DFT results

We ran the study of a defect (r2SCAN, against HSE06's band edges) on lead at the cadmium position in Cd$_{3}$BeS$_{4}$ in I$\bar{4}$2m and found that its defect's formation energy in mid-gap, under the growth that favours it is 0.72 eV and its defect's formation energy in mid-gap on its cheapest site, under the growth that favours it is 0.72 eV. We ran the study of a defect (r2SCAN, against HSE06's band edges) on Mg on Si's site in SiO2 in Ibam and found that its defect's formation energy in mid-gap, under the growth that favours it is 3.33 eV.